First-principles data

| crystal | space group | theory | bulk modulus B$_0$ [GPa] |
|---|---|---|---|
| Cs2BaZn2Te4 | C2/m | BEEF-vdW | 15 |
| MgPb$_3$O | No. 221 | DFT-r2SCAN | 54 |
| CrP$_2$ (chromium diphosphide) | No. 194 | DFT-PBEsol | 152 |
| Zr3Rh2Pt | P4/mmm | DFT-r2SCAN | 174 |
| AlGaIn2P4 | P3m1 | PET-OMAD-S (machine-learned potential) | 72 |
| IrHf | No. 123 | DFT (LDA) | 249 |
| Ir$_2$Zr$_3$Si$_4$ | No. 12 | PET-OMat-S (machine-learned potential) | 166 |
| Ag2GeS2Te | Imm2 | PET-MAD-S 1.6 (machine-learned potential) | 49 |